crystal, method, remark, log10 of the forward rate constant in s⁻¹ (200 °C), log10 of the forward rate constant in s⁻¹ (300 °C), log10 of the forward rate constant in s⁻¹ (400 °C), "log10 of the backward rate constant in s⁻¹ (300 °C, per site at unit coverages)"
surface reaction CH2C(C)C(C)CH2O_ads → CH2C(C)C(C)CHO_ads + H_ads on single-crystal Ru(0001), harmonic transition-state theory on r²SCAN+rVV10//rev-vdW-DF2, the same calculation in rev-vdW-DF2 missed its lab check on barriers, 5.0, 6.5, 7.5, 1.9